Simulation summary

RPBE ΔSCF on r2SCAN+rVV10 geometries predicts that a C atom (bonded to O and Ru, and to 3 Mo of the surface) of intact adsorbed tricarbonyl(1,3-cyclohexadiene)ruthenium on O-covered Mo(110) (0.50 ML, threefold sites, 2×1) (coverage 0.89 × 10¹⁴ cm⁻²) (remark: not checked against measurements; at best metastable, as a reacted form is lower) has a core-level C 1s binding-energy shift (relative to C bonded to O and Ru in gaseous Ru(chd)(CO)3, after adding the adsorbate-free surface's work function) of -3.04 eV.
r2SCAN ΔSCF on r2SCAN+rVV10 geometries predicts that a C atom (bonded to 3 H and N; one of 6 alike) of intact adsorbed SiH(NMe2)3 on amorphous Al2O3 bearing 7.2 OH groups per square nanometer (coverage 0.90 × 10¹⁴ cm⁻²) (remark: not checked against measurements; one small patch, and a learned potential made the glass; the surface is metastable, as it has a lower form) has a chemical shift ΔEb of the C 1s core level relative to C with 3 H and one N as bonded neighbours in an isolated HSi(NMe2)3 molecule of 0.16 eV, a C 1s core-electron binding-energy shift excluding final-state relaxation, relative to C coordinated by 3 H and N in gas-phase SiH(NMe₂)₃ of 1.07 eV and a final-state (screening) part of the C 1s shift (relative to C bonded to 3 H and N in gaseous SiH(NMe2)3) of -0.91 eV.